formula, system, theory, remark, result
gaseous CoBr, name: cobalt monobromide, PBE0-D3(BJ)//ωB97X-D3(BJ), "not checked against measurements; not a one-electron transition, so may not be a spectrum's first strong band", ionization energy without geometry relaxation 8.48 eV
gaseous Ru(allyl)2(CO)2, name: bis(allyl)dicarbonylruthenium, ωB97M-V//ωB97X-D3(BJ), not checked against measurements, "ionization energy without geometry relaxation 8.25 eV; adiabatic ionisation energy 7.52 eV; electron affinity (adiabatic, anion rearranged) 0.21 eV; vertical detachment energy of the rearranged negative ion 1.67 eV"
gaseous Zr(OiPr)4, name: tetraisopropoxozirconium, ωB97M-V//ωB97X-D3(BJ), not checked against measurements, ionization energy without geometry relaxation 9.34 eV; adiabatic ionisation energy 8.61 eV
gaseous RhCl(PF3)2, name: chlorobis(trifluorophosphine)rhodium, B2GP-PLYP-D3(BJ)//ωB97X-D3(BJ), not checked against measurements, ionization energy without geometry relaxation 9.56 eV; adiabatic ionisation energy 9.16 eV; VEA 1.95 eV; adiabatic electron affinity EA_ad 2.68 eV; E(neutral) − E(anion) at the anion's equilibrium geometry 3.42 eV
gaseous Bi(OtBu), name: (tert-butoxo)bismuth, CCSD(T)//ωB97X-D3(BJ), not checked against measurements, ionization energy without geometry relaxation 7.29 eV; adiabatic ionisation energy 7.29 eV; VEA 1.03 eV; adiabatic electron affinity EA_ad 1.26 eV; E(neutral) − E(anion) at the anion's equilibrium geometry 1.24 eV
gaseous AlClI, name: chloroiodoaluminium, PBE0-D3(BJ)//ωB97X-D3(BJ), not checked against measurements, ionization energy without geometry relaxation 8.40 eV; VEA 1.81 eV; adiabatic electron affinity EA_ad 2.40 eV; E(neutral) − E(anion) at the anion's equilibrium geometry 2.84 eV
gaseous RhCp(C2H4), name: (cyclopentadienyl)(ethylene)rhodium, r2SCAN-D4//ωB97X-D3(BJ), not checked against measurements, ionization energy without geometry relaxation 6.81 eV; adiabatic ionisation energy 6.57 eV; VEA 0.66 eV; adiabatic electron affinity EA_ad 1.06 eV; E(neutral) − E(anion) at the anion's equilibrium geometry 1.39 eV
gaseous SnClI2, name: chlorodiiodotin, CCSD(T)//ωB97X-D3(BJ), not checked against measurements, ionization energy without geometry relaxation 8.51 eV; adiabatic ionisation energy 7.91 eV; adiabatic electron affinity EA_ad 3.97 eV
gaseous WO2H, name: hydridodioxotungsten, ωB97M-V//ωB97X-D3(BJ), not checked against measurements, ionization energy without geometry relaxation 9.58 eV; adiabatic ionisation energy 9.09 eV
gaseous HfCl3(NH2), name: amidotrichlorohafnium, PBE0-D3(BJ)//ωB97X-D3(BJ), not checked against measurements, ionization energy without geometry relaxation 10.19 eV; adiabatic ionisation energy 9.71 eV; VEA 0.15 eV; adiabatic electron affinity EA_ad 0.63 eV; E(neutral) − E(anion) at the anion's equilibrium geometry 2.15 eV
gaseous Al(NMe2), name: (dimethylamido)aluminium, PBE0-D3(BJ)//ωB97X-D3(BJ), -, ionization energy without geometry relaxation 8.13 eV
gaseous c-C4F6, name: hexafluorocyclobutene, PBE0-D3(BJ)//ωB97X-D3(BJ), -, ionization energy without geometry relaxation 11.45 eV; adiabatic ionisation energy 10.87 eV
gaseous PhOMe, name: anisole, B2GP-PLYP-D3(BJ)//ωB97X-D3(BJ), -, ionization energy without geometry relaxation 8.38 eV; adiabatic ionisation energy 8.15 eV
gaseous IrH(CO)4, name: tetracarbonylhydridoiridium, PBE0-D3(BJ)//ωB97X-D3(BJ), not checked against measurements, ionization energy without geometry relaxation 9.12 eV; adiabatic ionisation energy 8.28 eV; adiabatic electron affinity EA_ad 0.70 eV; E(neutral) − E(anion) at the anion's equilibrium geometry 1.92 eV
gaseous Ir(OAc)3, name: tris(acetato)iridium, PBE0-D3(BJ)//ωB97X-D3(BJ), not checked against measurements, ionization energy without geometry relaxation 7.93 eV; adiabatic ionisation energy 7.73 eV; adiabatic electron affinity EA_ad 1.25 eV; E(neutral) − E(anion) at the anion's equilibrium geometry 2.90 eV
gaseous ZrH2F2, name: difluorodihydridozirconium, ωB97M-V//ωB97X-D3(BJ), not checked against measurements, ionization energy without geometry relaxation 11.39 eV; adiabatic ionization potential with rearrangement of the cation 8.62 eV; VEA 0.46 eV; adiabatic electron affinity EA_ad 0.81 eV; E(neutral) − E(anion) at the anion's equilibrium geometry 1.17 eV
gaseous InMe3(OMe2), name: (dimethyl ether)trimethylindium, ωB97M-V//ωB97X-D3(BJ), not checked against measurements, ionization energy without geometry relaxation 8.55 eV; adiabatic ionisation energy 7.46 eV
gaseous Zr(OEt)4, name: tetraethoxozirconium, ωB97M-V//ωB97X-D3(BJ), not checked against measurements, ionization energy without geometry relaxation 9.49 eV; adiabatic ionisation energy 8.73 eV
gaseous WF5(NHtBu), name: (tert-butylamido)pentafluorotungsten, B2GP-PLYP-D3(BJ)//ωB97X-D3(BJ), not checked against measurements, ionization energy without geometry relaxation 10.44 eV; VEA 2.04 eV; adiabatic electron affinity EA_ad 2.51 eV; E(neutral) − E(anion) at the anion's equilibrium geometry 2.94 eV
gaseous Pd(hfac)2, name: bis(hexafluoroacetylacetonato)palladium, ωB97M-V//ωB97X-D3(BJ), not checked against measurements, ionization energy without geometry relaxation 9.78 eV; adiabatic ionisation energy 9.47 eV; VEA 1.63 eV; adiabatic electron affinity EA_ad 2.87 eV; E(neutral) − E(anion) at the anion's equilibrium geometry 4.03 eV
gaseous Si(tBu)F2, name: (tert-butyl)difluorosilicon, r2SCAN-D4//ωB97X-D3(BJ), not checked against measurements, ionization energy without geometry relaxation 8.33 eV; adiabatic ionisation energy 7.39 eV; VEA 0.85 eV; E(neutral) − E(anion) at the anion's equilibrium geometry 2.03 eV
gaseous MoO2(OEt), name: ethoxodioxomolybdenum, B2GP-PLYP-D3(BJ)//ωB97X-D3(BJ), not checked against measurements, ionization energy without geometry relaxation 8.45 eV; adiabatic ionisation energy 8.19 eV; VEA 1.45 eV; adiabatic electron affinity EA_ad 1.71 eV; E(neutral) − E(anion) at the anion's equilibrium geometry 1.78 eV
gaseous InMe2Br, name: bromodimethylindium, r2SCAN-D4//ωB97X-D3(BJ), not checked against measurements, ionization energy without geometry relaxation 9.03 eV; adiabatic ionisation energy 8.59 eV; adiabatic electron affinity EA_ad 0.98 eV; E(neutral) − E(anion) at the anion's equilibrium geometry 1.81 eV
gaseous MeCHO, name: acetaldehyde, r2SCAN-D4//ωB97X-D3(BJ), this method's mean absolute error is over its lab check's limit, ionization energy without geometry relaxation 9.96 eV
gaseous IrH(chd), "name: (1,3-cyclohexadiene)hydridoiridium", PBE0-D3(BJ)//ωB97X-D3(BJ), not checked against measurements, ionization energy without geometry relaxation 7.60 eV; adiabatic ionisation energy 7.49 eV; VEA 0.33 eV; adiabatic electron affinity EA_ad 0.56 eV; E(neutral) − E(anion) at the anion's equilibrium geometry 0.65 eV
gaseous Te(iPr)F, name: fluoro(isopropyl)tellurium, B2GP-PLYP-D3(BJ)//ωB97X-D3(BJ), not checked against measurements, ionization energy without geometry relaxation 8.22 eV; adiabatic ionisation energy 8.16 eV; VEA 0.19 eV; adiabatic electron affinity EA_ad 0.97 eV; E(neutral) − E(anion) at the anion's equilibrium geometry 1.83 eV
gaseous S(OH)2, name: dihydroxosulfur, ωB97M-V//ωB97X-D3(BJ), not checked against measurements, ionization energy without geometry relaxation 9.34 eV; adiabatic ionisation energy 8.79 eV
gaseous SnCl2(NMe2)2, name: dichlorobis(dimethylamido)tin, r2SCAN-D4//ωB97X-D3(BJ), not checked against measurements, ionization energy without geometry relaxation 7.91 eV; adiabatic ionisation energy 7.58 eV; adiabatic electron affinity EA_ad 1.74 eV; E(neutral) − E(anion) at the anion's equilibrium geometry 2.62 eV
gaseous Te(SH), name: (sulfanyl)tellurium, B2GP-PLYP-D3(BJ)//ωB97X-D3(BJ), not checked against measurements, ionization energy without geometry relaxation 8.47 eV; VEA 1.80 eV; adiabatic electron affinity EA_ad 1.96 eV; E(neutral) − E(anion) at the anion's equilibrium geometry 1.97 eV
gaseous In(OiPr)3, name: triisopropoxoindium, r2SCAN-D4//ωB97X-D3(BJ), not checked against measurements, ionization energy without geometry relaxation 8.49 eV; adiabatic ionisation energy 8.25 eV; adiabatic electron affinity EA_ad 1.50 eV; E(neutral) − E(anion) at the anion's equilibrium geometry 2.33 eV
gaseous Lu(OH)2, name: dihydroxolutetium, B2GP-PLYP-D3(BJ)//ωB97X-D3(BJ), not checked against measurements, ionization energy without geometry relaxation 6.15 eV; adiabatic ionisation energy 6.11 eV; VEA 0.77 eV; adiabatic electron affinity EA_ad 0.87 eV; E(neutral) − E(anion) at the anion's equilibrium geometry 0.85 eV
gaseous Mn(CO), name: carbonylmanganese, PBE0-D3(BJ)//ωB97X-D3(BJ), not checked against measurements, ionization energy without geometry relaxation 7.10 eV; adiabatic electron affinity EA_ad 0.56 eV; E(neutral) − E(anion) at the anion's equilibrium geometry 0.84 eV